Simulation summary

[harmonic transition-state theory on optB88-vdW//rev-vdW-DF2] splitting of adsorbed H2 into 2 hydrogen adatoms on the (0001) surface of ruthenium precovered with 1.3 ethylcyclopentadienyl ligands per square nanometer, 1.59 nm² surface supercell (remark: the same calculation in rev-vdW-DF2 missed its lab check on clean surfaces' barriers): log10 of the reverse rate constant in s⁻¹ at 300 °C, per site at unit coverages = 8.6, base-10 logarithm of the reaction probability per incident gas molecule at 300 °C, if not blocked by the layer = 0.0
[r²SCAN-D4//ωB97X-D3(BJ)] gaseous OsCl, name: osmium monochloride (remark: not checked against measurements): vertical photodetachment energy of the anion = 2.31 eV
[HSE06 at r²SCAN's lattice] C in Fd-3m, vacancy of C next to interstitial H, charge -1, C3v symmetry, local vibrational mode: the highest of 2, mainly a stretch of C-H: harmonic frequency ω = 3110 cm^-1
[transition-state theory on r²SCAN+rVV10] a-SiBCN containing 8 at.% H (Si28B24N54C8H10 cell), reaction B-C + H2 → B-H + H-C of one molecule with one B-C bond, at one 1.42 Å bond picked for a low product, with the attacked B bonded to 1 N and 1 C, and the leaving C to 1 B and 2 Si at angles of 117° and 125° to the bond (remark: not checked against measurements; the glass is a bond-switching model; other bonds change too; this glass's gap and easiest reactions may be those of defects; the attacked bond doesn't fully break; no tunnelling or back reaction): decadic logarithm of the rate coefficient in s⁻¹ for a molecule in the site neighbouring the bond at 400 °C = -0.4, reaction rate per bond at 400 °C in equilibrium with a gas reservoir at 1 bar (log10 of the value in s⁻¹) = -3.1, decadic logarithm of the rate coefficient in s⁻¹ for a molecule in the site neighbouring the bond at 900 °C = 3.9, reaction rate per bond at 900 °C in equilibrium with a gas reservoir at 1 bar (log10 of the value in s⁻¹) = 1.0
[r²SCAN + defect scattering theory] NiSi in Pnma, substitutional Mo on the Ni site (MoNi) (remark: not checked against measurements): Δρ0,avg/c in the dilute limit = 23.7 μΩ cm per at.%, a-axis residual resistivity per atomic percent in the dilute limit = 17.8 μΩ cm per at.%, dρ_0,b/dc (c → 0) = 26.5 μΩ cm per at.%, out-of-plane (c-axis) residual resistivity per at.%, dilute limit = 26.8 μΩ cm per at.%
[transition-state theory on rev-vdW-DF2//r²SCAN+rVV10 (no better than guessing on published processes)] bare Ru(0001) surface relative to amorphous SiO2 with 4.1 OH nm⁻², initial uptake of bis(diethylamino)silane with no inhibitor, p_precursor = 10 Pa (remark: this method missed its lab check on sticking probabilities; first steps on ideal surfaces, not a film's selectivity; one patch of a glass that a learned potential made; the reference surface relaxed to a lower form; the slab has a lower form; this approach missed its lab check on selectivity; uptake on Ru(0001) may be too high): log10 uptake rate on Ru(0001) minus log10 uptake rate on SiO2 at 150 °C = 0.4, log10 uptake rate on Ru(0001) minus log10 uptake rate on SiO2 at 250 °C = 1.7, log10 uptake rate on Ru(0001) minus log10 uptake rate on SiO2 at 350 °C = 2.7
[optB88-vdW//PBE0-D3(BJ)] gas-phase reaction cyclo[C(CH(CH3)2)CH2CH2C(CH3)CHCH] → cyclo[C(CH(CH3)2)CHCH2C(CH2)CHCH] + H2 (remark: not checked against measurements): reaction enthalpy at 298 K = 98.3 kJ mol⁻¹
[CCSD(T)//PBE0-D3(BJ)] gas-phase reaction CH3CHNC(CH3)NC(CH2)CH3 → CH3CHNCNC(CH2)CH3 + CH3 (remark: not checked against measurements): reaction enthalpy at 298 K = 344.6 kJ mol⁻¹
[rev-vdW-DF2 with HSE06 band edges] cubic CaF2, substitutional Cl on the F site (ClF), chemical potentials referenced to the elemental phases (remark: not checked against measurements): defect formation energy at mid-gap = 3.49 eV, most stable charge state with the Fermi level at midgap = 0.00 e
[r²SCAN+rVV10] Ti on Pd(110) in pseudomorphic registry (remark: this method missed its lab check on wetting; the program warned about an electronic state; the slab's magnetism may be an artefact): formation energy per atom of monolayer 1 relative to the unstrained bulk metal (negative = wetting) = -1.22 eV, formation energy of the first monolayer per unit area, from the bulk metal and the bare substrate = -1.83 J/m², average energy per atom to desorb the whole first monolayer as free atoms = 6.10 eV
[PBEsol] Cl substituting for Co at the coincidence interface of CoAl(110) with Si-terminated 3C-SiC(111), one solute atom per 0.90 nm², matched at 8:11 surface cells, rotated by 12.4°, SiC strained by 3.1% and -3.3% (remark: the same calculation in r2SCAN missed its lab check; an idealized interface, with no sites tried inside the SiC; the host has moments that may be an artifact; the interface was relaxed in a higher electronic state): change in Griffith work of interfacial separation per solute atom (Rice-Wang, negative if embrittling), solute on the CoAl fracture surface = -2.86 eV
[r²SCAN+rVV10 on rescaled r²SCAN geometries] TiSi in Pnma, F at an interstitial site (F_i), ground-state configuration, F adjacent to 4 Ti and 4 Si, for HF reacting to give dissolved F and free H2 (remark: not checked against measurements): dissolution energy neglecting zero-point vibrations = 2.17 eV, ΔE_sol (with r2SCAN ZPE correction) = 2.12 eV
[r²SCAN+rVV10] Mo native oxide, modeled as a-MoO3 with 4.1 OH/nm², reaction SiMe3(NMe2) → SiMe3* + NMe2* (SiMe3(NMe2) = (dimethylamino)trimethylsilane), 1.46 nm² surface unit cell (remark: one patch of a glass that a learned potential made): d_Si-O (new bond, product state) = 1.67 Å, d_N-Mo (new bond, product state) = 1.91 Å
[r²SCAN+rVV10] otherwise clean, siloxane-terminated (0001) surface of α-quartz SiO2 at an adsorbed HF coverage of 3.5 nm⁻², surface unit cell of 1.44 nm² (remark: a rebuilt layer, which a real surface needn't reach): mean net atomic charge (Bader) before modification, surface Si that gains 1 added F neighbors = 3.35 e, mean Bader charge of surface Si bonded to 1 added F, after modification = 3.37 e, mean d(Si–O) of intact back bonds, pre-modification, surface Si receiving 1 added F = 1.605 Å, mean d(Si–O) of intact back bonds, post-modification, surface Si with 1 added F = 1.611 Å
[r²SCAN+rVV10] SrTiO3 in the amorphous state, reaction Ti-O + H2O → Ti-OH + H-O of one molecule with one Ti-O bond, at one 1.87 Å bond picked as typical, with the attacked Ti bonded to 4 O, and the leaving O to 2 Ti and 2 Sr at angles of 89°, 91° and 136° to the bond, at the transition state (remark: a learned potential made the glass; other bonds change too; leaves out any barrier to the bond's final parting; a higher saddle may lie on the way): leaving-group distance d(Ti–O_lg) at the attacked Ti = 2.04 Å, interatomic distance from the attacked Ti center to the O of the reacting molecule = 2.41 Å, distance between the O of the molecule and the transferred H = 1.28 Å, separation between the departing oxygen and the hydrogen being transferred = 1.12 Å
[LAK on r²SCAN geometries] 4H polytype of SiC (P6₃mc) with tin substituted for 2.78% of its carbon atoms (1.3×10²¹ dopants per cm³), neutral dopant in a periodic supercell, hexagonal site with 4 Si neighbors, undoped r2SCAN lattice parameters, 3m site symmetry, without SOC (remark: not checked against measurements; another form is close in energy, and other methods may prefer it): theoretical occupied–unoccupied gap of the doped cell on the sampled k-grid = 1.451 eV
[r²SCAN on r²SCAN+rVV10 geometries] vacuum-separated HfO2 (001) slab containing 6 cation planes and constructed from the non-centrosymmetric orthorhombic structure (space group Pca2_1), bulk P ∥ c, 1 NH3/face taken up in a 26 Å² cell, P+ and P− faces as cut (remark: not checked against measurements; the film left that phase as it relaxed, and what it became depends on the search): surface excess energy per unit area relative to the parent crystal and gaseous NH3 at 0 K, averaged over both sides = 0.991 J/m², excess energy over the bulk monoclinic (P21/c) polymorph and free NH3 molecules at 0 K = 331.7 meV per cation
[transition-state theory on optB88-vdW//r²SCAN+rVV10] bare Pt(111), dicarbonyl(methylcyclopentadienyl)(nitrosyl)molybdenum adsorbed, 1.07 nm² cell (remark: not checked against measurements; its electronic state is in doubt): molecular desorption activation energy from the local Arrhenius slope at 250 °C = 2.67 eV, log10 of the first-order rate constant for molecular desorption in s⁻¹ at 150 °C = -12.6, log10 of the first-order rate constant for molecular desorption in s⁻¹ at 250 °C = -6.5, log10 of the first-order rate constant for molecular desorption in s⁻¹ at 350 °C = -2.4, log10 of the first-order rate constant for molecular desorption in s⁻¹ at 450 °C = 0.6
[PBEsol] polar orthorhombic (space group No. 29) ZrO2 co-substituted with La (3.12% of cation sites) and Al (3.12% of cation sites) plus compensating O-site vacancies (1.56% of O sites), cell and ions relaxed to zero stress, single Zr30LaAlO63 SQS cell, single-domain state, 1 along the long axis, 3 along P measured from the fluorite phase (remark: not checked against measurements): second-order elastic constant C11 = 338 GPa, second-order elastic constant C22 = 330 GPa, second-order elastic constant C33 = 325 GPa, second-order elastic constant C23 = 106 GPa, second-order elastic constant C13 = 100 GPa, second-order elastic constant C12 = 130 GPa
[r²SCAN+rVV10] Ba-doped α-PbO2-type TiO2 (1 Ba_Ti + 1 V_O per 16 f.u.), relaxed to zero stress, lowest-energy configuration sampled (remark: this method missed its lab check; the rutile cell is partly reconstructed; the rutile cell can't hold a distortion that may lower it; the α-PbO2-type cell is partly reconstructed; these methods wrongly put other TiO2 phases below rutile; the α-PbO2-type cell's phonons weren't tested): ΔE_tot w.r.t. the rutile-type phase = -48.6 meV per formula unit
[LDA] ML NbOBr2 (structure type: NbOI2), at -2% strain along the metal-oxygen chain axis with the other axis held, relaxed from a polar start (remark: not checked against measurements; it has no polar well): E_VBM − E_vac (top side) = -5.873 eV, CBM energy referenced to the top-surface vacuum level = -5.190 eV
[HISS] regular Si-N bond near the interface of nitrided SiO2 on Si(001), 1.5 Å into the amorphous SiO2 from interface 1, total charge 0, reaction: Si-N + H2O → Si-OH + H-N (remark: one path at one site in one model; not checked against measurements): IS energy referenced to the separated reactants, neutral site and gas-phase H2O = 0.65 eV, apparent activation energy relative to the separated neutral site and gas-phase H2O = 2.00 eV, EFS − E(site⁰) − E(H2O, gas) = 0.85 eV
[RPBE//rev-vdW-DF2] reaction Al(CH3CH(CH2)CH3)(iPr-amd)* → Al(CH3CH(CH2)CH3)* + iPr-amd* on Al/Co-terminated CoAl(110), iPr-amd: N,N'-diisopropylacetamidinate (remark: this method puts whole depositions too far uphill): surface reaction energy ΔE, each adsorbate in its own cell = 0.28 eV
[ωB97M-V/C-PCM//B3LYP-D4] Ga–As bond cleavage in Ga(OH)2(H2O)-AsH2 (a cluster model of GaAs) by H3PO4 in aqueous solution, plus 2 explicit H2O, etchant conc. 1 M, route beginning with attachment of the incoming group to the metal (remark: this method missed its lab check; includes the metal's uptake of water; the metal may hold too few waters): ΔG(separated reactants → reactant complex) at 25 °C = -20.5 kJ mol⁻¹, free energy of the Ga–O bond-forming transition state TS1 relative to the isolated reactants at 25 °C = 9.3 kJ mol⁻¹, G(first intermediate) − G(separated reactants) at 25 °C (intermediate with the bond intact and a new non-water group on the metal) = -38.1 kJ mol⁻¹, ΔG(separated reactants → TS2) at 25 °C with 2 H transfers in TS2 = 51.7 kJ mol⁻¹, second-intermediate free energy referenced to the free reactants (bond not yet broken, entering group other than water bonded to the metal, 25 °C) = 5.1 kJ mol⁻¹, Gibbs free energy of the product complex relative to the separated reactants at 25 °C = -7.0 kJ mol⁻¹
[ωB97X-D3(BJ)] gaseous AuCl3⁻, doublet, anion of: gold trichloride: shortest Au–Cl bond length (central atom to ligand) = 2.307 Å, maximum Au–Cl distance (central atom to ligand) = 2.397 Å, minimum Cl-Au-Cl angle = 99 deg, maximum Cl-Au-Cl angle = 162 deg
[r²SCAN on r²SCAN+rVV10 geometries] Sc in place of Ga paired with a vacancy of N at the 180° domain wall on (10-10) in wurtzite GaN, the zigzag inversion boundary IDB*, charge +1, defect at (0.333, 0.667, 0) and (-0.333, 0.333, 0) of the non-polar parent's cell, one defect per 99 Å² of wall, wall moving held flat (remark: not checked against measurements): intrinsic domain-wall motion barrier (no defect) for the same wall area = 3.418 eV
[rev-vdW-DF2] adsorbed AlH(CH3)F on Al/Ir-terminated IrAl(110) (remark: this method missed its lab check; a bond is so stretched that an adsorbate may be little more than its pieces): Ead (negative = bound) = -3.16 eV, E_form using solid Al and CH4, HF and H2 gases as references = -3.44 eV
[DD-PBE0 + transition-state theory with r²SCAN prefactors] missing oxygen atom in amorphous In-Ga oxide with an In-to-Ga atomic ratio of 1:1, simulation cell of 180 atoms, sample ID 3 (remark: a learned potential made the glass; not checked against measurements; the highest saddle's energy is only estimated; corrected for the glass's own relaxation): log10 defect diffusivity (cm²/s), 100 °C, EF at conduction band minimum, trapping at q = 0 = -24.5, log10 defect diffusivity (cm²/s), 200 °C, EF at conduction band minimum, trapping at q = 0 = -19.7, log10 defect diffusivity (cm²/s), 300 °C, EF at conduction band minimum, trapping at q = 0 = -16.6
[r²SCAN+rVV10] a 3-atom Al cluster on bare MgO(100), unreacted with the surface (remark: this method missed its lab check): energy of the heaped or upright form less the flat-lying form = 0.02 eV
[r²SCAN+rVV10//rev-vdW-DF2] surface reaction cyclo[CH(CH3)CH2CH2CH2CH2](ads) → cyclo[C(CH3)CH2CH2CH2CH2](ads) + H(ads) on PtSi(011) (Si termination, b < a < c setting) (remark: the same calculation in rev-vdW-DF2 missed its lab check; further bonds break past the saddle): intrinsic activation energy of the surface step, from the adsorbed reactant = 0.93 eV, apparent activation energy relative to the gas-phase reactant = 0.36 eV
[PBEsol ΔSCF on r²SCAN+rVV10 geometries] clean Al(111) surface, surface Al atom (bonded to 9 Al, and to O of the adsorbate; 0.2 Å above the adsorbate-free surface's top heavy atom; one of 3 alike) beside intact adsorbed O3, coverage 0.91 × 10¹⁴ cm⁻² (remark: its lab check passed, but had no case like this; at best metastable, as a reacted form is lower): binding energy Eb of the aluminum 2p3/2 level with respect to the Fermi energy after calibration to one experimental line = 72.82 eV, EB(Al 2p3/2) − EB(substrate Al 2p3/2) = 0.18 eV
[r²SCAN ΔSCF on r²SCAN+rVV10 geometries] clean Rh(111) surface, surface Rh atom (bonded to 9 Rh, and to C and Si of the adsorbate; 0.3 Å above the adsorbate-free surface's top heavy atom) beside reacted SiMe3Cl (split into C2H6Si (on Rh), CH3 (on Rh) and Cl (on Rh)), coverage 1.01 × 10¹⁴ cm⁻² (remark: its lab check passed, but had no case like this; other products may be lower): binding energy Eb of the rhodium 3d5/2 level with respect to the Fermi energy after calibration to one experimental line = 307.31 eV, EB(Rh 3d5/2) − EB(substrate Rh 3d5/2) = 0.09 eV, initial-state part of BE(Rh 3d5/2) − BE(substrate Rh 3d5/2) = -0.23 eV, final-state component of the Rh 3d5/2 CLS (referenced to the substrate line) = 0.32 eV